* cubic Ge (space group Fd-3m, cubic), F_i at the 90° Shockley partial, Burgers vector 1/6⟨112⟩, line along ⟨110⟩, glide plane (111), core structure: glide set, with the double-period reconstruction, one defect per 16.1 Å of line: r²SCAN F nearest-neighbour distance at the dislocation core (q = -1) 2.02 Å, net atomic charge of F at the dislocation core from Löwdin population analysis, charge state -1 -0.57 e, lowest-energy site to core center distance (q = -1) 2.0 Å, ΔV/V (Voronoi) of its most favorable site in the clean core (q = -1) 3.8 %
* Si (space group Fd-3m), interstitial F at the Lomer edge dislocation, Burgers vector 1/2⟨110⟩, line along ⟨110⟩, glide plane (001), core structure: 5/7 ring, one defect per 15.4 Å of line: r²SCAN (remark: the crystal between the cell's cores is strongly sheared) F nearest-neighbour distance at the dislocation core (q = +1) 1.82 Å, net atomic charge of F at the dislocation core from Löwdin population analysis, charge state +1 -0.42 e, lowest-energy site to core center distance (q = +1) 2.4 Å, ΔV/V (Voronoi) of its most favorable site in the clean core (q = +1) 9.9 %
* Mo (space group Im-3m), interstitial F at the 1/2⟨111⟩ edge dislocation, Burgers vector 1/2⟨111⟩, line along ⟨112⟩, glide plane (110), one defect per 7.7 Å of line: PBEsol bulk value of the shortest F bond length 2.02 Å, Löwdin charge of F in the bulk -0.32 e